DFT (r2SCAN) predicts that the W3Ni–amorphous HfO2 interface (remark: a learned potential made the glass) has a workfunction of the detached gate metal of 4.303 eV and a work of separation with slabs frozen at the interface geometry of 2.783 J/m2. DFT (r2SCAN) gives crystalline Ni on amorphous HfO2 with 4.5 O/nm² between them (remark: a learned potential made the glass) a workfunction of the detached gate metal of 6.080 eV and a work of separation with slabs frozen at the interface geometry of 2.130 J/m2. DFT (r2SCAN) predicts that the crystalline Zr3YC4–amorphous HfO2 interface, with 2 O/nm² at the interface (remark: a learned potential made the glass) has a workfunction of the detached gate metal of 4.318 eV and a work of separation with slabs frozen at the interface geometry of 3.519 J/m2. DFT (r2SCAN) gives the Bi3Pd–amorphous Al2O3 interface (remark: a learned potential made the glass) a workfunction of the detached gate metal of 4.030 eV and a work of separation with slabs frozen at the interface geometry of 0.163 J/m2.